Q: What does ωB97X-D3(BJ) give for the gas-phase protolysis Rh(EtCp)(cod) + HCOOH → Rh(HCOO)(cod) + EtCpH (EtCpH: 1-ethylcyclopentadiene, cod: 1,5-cyclooctadiene)?
A: The length of the new rhodium–oxygen bond in the first reaction product is 2.14 angstrom, the Mayer bond order of the first product's new rhodium–oxygen bond is 0.78, the Hirshfeld charge q(Rh) in the first product is 0.37 e, the newly formed H–C bond distance in product 2 is 1.11 angstrom and the second-product Mayer bond order for the newly created H–C bond is 0.92.

Task: estimate the ωB97X-D3(BJ) result for the transition state of the gas-phase ligand exchange Rh(C2H4)2(acac) + SiH3N(CH3)2 → Rh(N(CH3)2)(C2H4)2 + SiH3OC(CH3)(CHC(CH3)(O)) (singlet path, step 1 of 2; acac: acetylacetonate).
Answer: Rh–O separation for the bond that undergoes scission in the reaction 2.31 angstrom, Rh-O MBO (bond broken on reaction) 0.35, Si–N separation for the bond that undergoes scission in the reaction 1.97 angstrom, Si-N MBO (bond broken on reaction) 0.65, rhodium–nitrogen distance for the bond that the reaction forms 2.10 angstrom and Rh-N Mayer bond order (bond formed by the reaction) 0.38

Q: What does ωB97X-D3(BJ) give for an intermediate of the gas-phase ligand exchange Rh(hfac)(CO)2 + AlH(CH3)2 → RhH(CO)2 + Al(hfac)(CH3)2 (singlet, with both the old and the new bonds; hfac: hexafluoroacetylacetonate)?
A: The Rh–O separation for the bond that undergoes scission in the reaction is 2.09 angstrom, the Rh-O MBO (bond broken on reaction) is 0.27, the Al–H separation for the bond that undergoes scission in the reaction is 1.88 angstrom, the Al-H MBO (bond broken on reaction) is 0.27, the rhodium–hydrogen distance for the bond that the reaction forms is 1.63 angstrom and the Rh-H Mayer bond order (bond formed by the reaction) is 0.64.

Task: estimate the ωB97X-D3(BJ) result for the gas-phase ligand exchange Rh(C2H4)2(acac) + GeH4 → RhH(C2H4)2 + GeH3OC(CH3)(CHC(CH3)(O)) (acac: acetylacetonate).
Answer: length of the first reactant's rhodium–oxygen bond undergoing reaction 2.05 angstrom, Mayer's bond order for the reacting rhodium-oxygen bond in the first-listed reactant 0.72, Hirshfeld partial charge on the Rh atom of the first reactant 0.36 e, bond distance d(Ge–H) (reactant 2, reacting bond) 1.53 angstrom, BO_Mayer(Ge–H) of the reacting bond in reactant 2 0.96 and Ge Hirshfeld charge (reactant 2) 0.24 e